Calculated properties

1. ordered Al<sub>0.5</sub>Ga<sub>0.5</sub>P (P-4m2, #115): PBEsol on HSE06 bands+SOC (remark: doubtful) electron mobility at 300 K (in the basal plane) 184.2 cm²/(V s), hole mobility at 300 K (along c) 128.5 cm²/(V s)